Computed values

## W2SeTe3 (P3m1), (0001)-plane biaxial strain: -2.4%
LDA results
computed band gap: 0.58 eV

## SiO2 (P6222), +3% biaxial strain in the (10-10) plane
HSE06@PBE results
computed band gap: 7.09 eV
experiment: unstrained SiO2 (amorphous, fused silica): band gap = 9.0 eV (298 K)

## triiron silicide (Pm-3m)
r2SCAN results
net magnetization: 1.88 μB per atom
experiment: Fe3Si (D0_3, Fm-3m): saturation moment per atom = 1.15 μB (polycrystal, 300 K, MPMS magnetometry)

## ZrPt7Si8 (Pm)
r2SCAN results
ΔH_f: -0.65 eV atom⁻¹

## anti-K2NiF4-type Ca4Sb2O, (001)-plane biaxial strain: -0.8%
PBEsol results
remark: doubtful
static dielectric constant κ: 34.5

## SnBiSbTe4, 2D slab, uniaxial strain ε_yy = +2%, y in-plane and ⊥ shortest lattice vector
PBE results
CBM effective mass: 0.11 m0

## GaAlN2 (P4/mmm), (001)-plane biaxial strain: -1.6%
WC results
remark: doubtful
avg. in-plane stress (+ = tension): -7.356 GPa

## Ru2Ni3Zn (P4/mmm)
PBEsol results
crystal density: 10.44 g cm⁻³
mean distance to the closest neighbouring atom: 2.535 Å
a: 2.576 Å
cell parameter along the c axis: 21.27 Å
mean distance between the ruthenium site and the 12 closest atoms: 2.564 Å